DFT results

Q: What does LAK on r2SCAN geometries give for Ce-doped MgZnO2 (Pmc2₁), 12.5% Ce_Zn, 2.6×10²¹ cm⁻³ (ordered alloy, periodic dopants in charge state q = 0, undoped lattice parameters from r2SCAN, w/o SOC) (remark: the same calculation in HSE06 missed its lab check; the mass is rough, as the band is strongly mixed)?
A: The optical effective mass of the electrons is 0.736 m_e and the unscreened plasma energy is 2.23 eV.